DFT results

Calculations on cobalt-tantalum-chromium-phosphorus metallic glass (60 at.% Co, 11 at.% Ta, 9 at.% Cr and 20 at.% P) with r2SCAN (remark: a learned potential made the glass) yield a density (d) of 9.309 g/cm³, an average coordination number Z of 12.0, a mean bond distance of 2.545 angstrom and a formation energy relative to the pure elements of -0.157 eV per atom.
With r2SCAN+rVV10, we obtain for amorphous arsenic-tellurium-selenium (40 at.% As, 39 at.% Te and 21 at.% Se) (remark: a learned potential made the glass) a density (d) of 5.092 g/cm³, a Young's modulus of elasticity of 18.4 GPa, an average coordination number Z of 2.44, a mean bond distance of 2.578 angstrom and a formation energy relative to the pure elements of 0.0664 eV per atom.